First-principles data

L12 Ni3Ge (space group No. 221) (external pressure of 8 GPa) was studied in PBEsol (remark: doubtful), where its ρ(300 K) equals 32.7 micro-ohm cm.